According to MACE-MPA-0 (machine-learned potential), tetragonal La2Y2Ge2O [I4/mmm] has a formation energy per atom of -1.47 eV/atom.

According to PET-OMat-S (machine-learned potential), tetragonal V3W2Al [P4/mmm] has a formation energy per atom of -0.12 eV/atom.

According to PET-MAD-S 1.6 (machine-learned potential), orthorhombic Ga3Al3P2As4 [Pmm2] has a formation energy per atom of -0.56 eV/atom.

According to vdW-DF3-opt2, a 2D sheet of trigonal Nb3S4 [P-3m1] (1-layer) has a formation energy per atom of -1.24 eV/atom.